First-principles data

At the r2SCAN with spin–orbit coupling level, electrons in MoTe2 [P-6m2] (remark: The undoped crystal's own electrons and holes change the coefficient by 10 μV/K or more up to 10¹⁸ per cm³ at 900 K, and the second set's often at heavier doping and lower temperature too. Those values hang on the gap, and on giving electrons and holes the same relaxation time. r2SCAN usually makes a gap too narrow. HSE06 gives these bands a gap of 1.25 eV) shows a peak relaxation-time-normalized power factor at 300 K of 31 ×10¹⁰ W/(m K² s), a peak relaxation-time-normalized power factor at 600 K of 64 ×10¹⁰ W/(m K² s) and a peak relaxation-time-normalized power factor at 900 K of 83 ×10¹⁰ W/(m K² s).

At the DFT-r2SCAN level, InAlO2 [R-3m] shows a linear strain along a (%) per 1% increase in volume of 0.36 and a percent change in lattice parameter c per 1% change in volume of 0.29.